## tetragonal TaGa3 in #139
r2SCAN results
ħω_p: 2.33 eV
root mean square (RMS) electron velocity on the Fermi surface: 4.47 ×10⁵ m/s
ρλ: 45.6 ×10⁻¹⁶ Ω m²
lowest Drude plasma frequency: 2.30 eV
maximum plasma energy ħω_p: 2.39 eV
figure of merit ρλ along the optimal transport axis: 39.6 ×10⁻¹⁶ Ω m²